Simulation summary

Calculations on the AlF3 (10−10)/In (101) interface with r²SCAN+rVV10 yield an equilibrium interfacial distance d_0 of 2.85 Å.

Calculations on the Si-terminated V3Si (111)/Al3Sc (111) interface with r²SCAN+rVV10 yield a reversible work per unit area to separate the interface into two free surfaces of 2.82 J/m^2, an interfacial work of adhesion (bounded above by 2γ of the metal) of 2.82 J/m^2, a contact angle of 28 ° and an equilibrium interfacial distance d_0 of 1.61 Å.

Calculations on the polar orthorhombic hafnia-structured ZrO2 (100)/Au (001) interface with r²SCAN+rVV10 with HSE06 band edges yield an n-type barrier height of 1.88 eV. Measurements on Au on ZrO2 find a Schottky barrier for electrons of 3.5 eV (ALD film on (100) Si, internal photoemission).

With r²SCAN+rVV10, we obtain for a Pm-3m NbO (100)/P4_2/mnm MgF2 (100) junction a d_min (film–substrate) of 2.05 Å and an interface dipole barrier of -0.32 eV.